Computed values

RbLiGeF6 (space group P312, trigonal) was studied in r2SCAN+D3(BJ)-ATM, where its computed band gap equals 7.31 eV.

Sc2Ag3 (space group I4/mmm) (at 10 GPa) was studied in HSE06, where its computed band gap equals 0.00 eV.

Within WC, Rh2CoSb (space group I4/mmm, tetragonal) is found to have a computed band gap of 0.00 eV.

NiCoO2 (space group R-3m, rhombohedral) ((0001) biaxial strain, ε = +3.6%) was studied in LDA, where its computed band gap equals 0.00 eV.

In3Al2As5 (space group R3m, rhombohedral) (under uniaxial strain of +1.5% in the [0001] direction) was studied in vdW-DF3-opt1, where its computed band gap equals 0.00 eV.

alpha-VIr (space group Cmmm) (-2.4% uniaxial strain along [010]) was studied in HSE06, where its computed band gap equals 0.00 eV.

niobium tetrafluoride (space group I4/mmm, tetragonal) (under uniaxial strain of -1% in the [100] direction) was studied in HSE06, where its computed band gap equals 0.00 eV.

B3P2Sb (space group Imm2) was studied in DD-r2SCANH, where its computed band gap equals 1.17 eV.

Ca4Cu3AuGa2 (space group Cm, monoclinic) (+2% (001) biaxial strain, out-of-plane dimension fixed) was studied in r2SCAN+SOC, where its computed band gap equals 0.00 eV.

Rb2ZnGeS4 (space group I-42m, tetragonal) was studied in HSE06, where its computed band gap equals 3.82 eV.

FeRh3Al2 (space group P4/mmm, tetragonal) (under uniaxial strain of -1.5% in the [100] direction) was studied in HSE06, where its computed band gap equals 0.00 eV.

CdHe2HfF6 (space group Fm-3m, cubic) was studied in LDA, where its computed band gap equals 6.26 eV.

BaCaCuIn (space group R3m, rhombohedral) was studied in HSE06, where its computed band gap equals 0.00 eV.

Within HSE06+D3(BJ), TaSn3Se8 (space group P2/m, monoclinic) is found to have a computed band gap of 0.00 eV.

Within MS0, In3NAs2 (space group P3m1, trigonal) (+2% (10-10) biaxial strain, out-of-plane dimension fixed) is found to have a computed band gap of 0.00 eV.

Within WC, K3RbAg2Bi2 (space group Pm, monoclinic) is found to have a computed band gap of 0.73 eV.